DFT results

| Formula | Space group | Case | Method | Remark | Result |
|---|---|---|---|---|---|
| CNH* → CN* + H* on the Al-terminated Al3Ti(110) surface | - | - | rev-vdW-DF2 | this method missed its lab check | transition-state energy relative to the adsorbed reactant 1.09 eV |
| clean (110) surface of NiAl | - | F atom (bonded to Al and Ni of the surface; one of 2 alike) of reacted SF4 (split into S (on Al and Ni), 2 × F (on Al and Ni) and 2 × F (on Al)), coverage 1.08 per nm² | RPBE ΔSCF on r2SCAN+rVV10 geometries | its lab check passed, but had no case like this; other products may be lower | F 1s core-electron binding energy (CEBE) from EF on a scale anchored to one measured line 684.13 eV |
| rutile GeO2 | P42/mnm | vacancy of Ge next to a vacancy of O, charge -1, spin 1/2, about Cs symmetry, nucleus: O with 2 Ge at 1.78 Å, 2.78 Å from the atom with the most spin, mean of 2 alike | PBEsol on HSE06 geometries | the sign means little, as η is near 1 | eQV_zz/h at the ¹⁷O nucleus -5.96 MHz |
| non-crystalline In-Zn oxide of metal composition In:Zn = 1:5 | - | Zn atom (neighbours O at 1.92, 1.93, 1.93 and 1.99 Å; nearest metal Zn at 3.12 Å; 2.47 Å from the defect) at interstitial H (charge +1; as a hydroxyl; nearest metals Zn at 2.5 Å, Zn at 2.5 Å, Zn at 2.5 Å, Zn at 2.6 Å and Zn at 2.7 Å) | r2SCAN ΔSCF | not checked against measurements; a learned potential made the glass; without the cell's charged background, about 0.2 eV higher per unit of positive charge | Zn 2p chemical shift in binding energy, referenced to the average of all Zn sites in the defect-free film -0.07 eV |